DFT results

With r2SCAN+U, we obtain for orthorhombic terbium manganite an incompressibility of 174 GPa. Experimentally, it has a bulk modulus of 188 GPa (orthorhombic, synchrotron XRD).
Calculations on Mg5PaN5 in C2/m, #12 with r2SCAN yield an E_above_hull of 69 meV atom⁻¹, a cohesive energy (E_coh) of 4.66 eV/atom, a ρ of 4.95 g/cm3 and a formation energy with SOC of -1.138 eV/atom.
Calculations on CsPuIrO6 in C2/m, #12 with r2SCAN+U yield a mean atoms-in-molecules (AIM) charge on Cs of 0.92 e, a mean atoms-in-molecules (AIM) charge on Pu of 2.63 e, a mean atoms-in-molecules (AIM) charge on Ir of 2.28 e and a mean atoms-in-molecules (AIM) charge on O of -0.97 e.
With r2SCAN, we obtain for Nb6RhIr in Pm-3 a Nb 4d electron count per atom (filled states) of 4.2, an occupied Nb 4d band centre relative to E_F of -2.37 eV, a Rh 4d electron count per atom (filled states) of 8.1, an occupied Rh 4d band centre relative to E_F of -3.26 eV, an Ir 5d electron count per atom (filled states) of 7.8 and an occupied Ir 5d band centre relative to E_F of -3.58 eV.
Calculations on FeNi4Rh in P6/mmm, #191 with r2SCAN yield an unscreened Drude ħω_p of 4.72 eV, a minimum Drude plasma frequency over polarization directions of 4.50 eV, a lowest-energy plasmon of 8.94 eV, a plasmonic figure of merit −ε′/ε″ at 633 nm of 0.36, an α_s (opaque sample) of 32 % and a luminous transmittance of a 10 nm thick film of 14 %.
Calculations on La3AsTe2 in Immm, #71 with r2SCAN+rVV10 yield an imaginary dielectric function ε_2 (interband only) at 0.5 eV of 13, an imaginary dielectric function ε_2 (interband only) at 0.75 eV of 6.3, an imaginary dielectric function ε_2 (interband only) at 1 eV of 2.2, an imaginary dielectric function ε_2 (interband only) at 1.25 eV of 1.3, an imaginary dielectric function ε_2 (interband only) at 1.5 eV of 1.5 and an imaginary dielectric function ε_2 (interband only) at 2 eV of 2.1.
With r2SCAN, we obtain for Ba6Cu2Al in Immm an avg. Bader vol. (Ba) of 38.8 Å^3, an avg. Bader vol. (Cu) of 36.7 Å^3 and an avg. Bader vol. (Al) of 59.3 Å^3.
With r2SCAN+rVV10, we obtain for Ba2GaBi4 in I4/mmm, #139 an intensity reflection coefficient at 450 nm of 63 %, an intensity reflection coefficient at 550 nm of 64 %, an intensity reflection coefficient at 633 nm of 69 % and an intensity reflection coefficient at 650 nm of 70 %.
Calculations on RbCa(NH2)3 in C2/c, #15 with r2SCAN yield an electric field gradient V_zz at Rb of 6.73 ×10²¹ V/m², a η_Q(Rb) of 0.18, a Rb NQCC (absolute value) of 21.7 MHz, a max. NQR freq. (Rb) of 10.9 MHz, an electric field gradient V_zz at Ca of -2.96 ×10²¹ V/m² and a η_Q(Ca) of 0.37.
With r2SCAN, we obtain for Ba3Pd8In in R3m, #160 an unscreened Drude ħω_p of 2.57 eV, a minimum Drude plasma frequency over polarization directions of 2.37 eV, a lowest-energy plasmon of 8.73 eV, a plasmonic figure of merit −ε′/ε″ at 633 nm of 0.01, an α_s (opaque sample) of 47 % and a luminous transmittance of a 10 nm thick film of 25 %.
With r2SCAN, we obtain for TaWMo2 in Imm2, #44 a mean atoms-in-molecules (AIM) charge on Ta of 0.69 e, a mean atoms-in-molecules (AIM) charge on W of -0.34 e and a mean atoms-in-molecules (AIM) charge on Mo of -0.17 e.
With r2SCAN+rVV10, we obtain for La2Ce2C2Br5 in C2/m, #12 a net magnetization of 0.0 μB per atom.
With r2SCAN, we obtain for V4AlC2S in P-6m2, #187 a plasma energy ħω_p of 3.81 eV, a r.m.s. Fermi speed of 3.03 ×10⁵ m/s, a product of resistivity and mean free path of 11.7 ×10⁻¹⁶ Ω m², a minimum plasma frequency of 1.98 eV, a maximum Drude plasma frequency of 4.46 eV and a best-axis ρλ of 8.61 ×10⁻¹⁶ Ω m².
With r2SCAN, we obtain for Ni5GaAs2 in Immm, #71 an electric field gradient V_zz at Ga of 7.19 ×10²¹ V/m², a η_Q(Ga) of 0.14, a Ga NQCC (absolute value) of 29.7 MHz, a max. NQR freq. (Ga) of 14.9 MHz, an electric field gradient V_zz at As of -12.2 ×10²¹ V/m² and a η_Q(As) of 0.23.
Calculations on Y4PNSe2 in P2/m, #10 with r2SCAN yield an enthalpy of formation of -1.9 eV/atom.
With r2SCAN, we obtain for CoInGa2 in Cmcm, #63 an imaginary dielectric function ε_2 (interband only) at 3 eV of 32 and an imaginary dielectric function ε_2 (interband only) at 5 eV of 7.8.